Calculated properties

| Formula | System | Method | Electron affinity χ [eV] |
|---|---|---|---|
| CsKBr2 | (11-20) film, about 7 Å thick, with Rb for the outermost Cs | DFT (PBEsol) | 1.73 |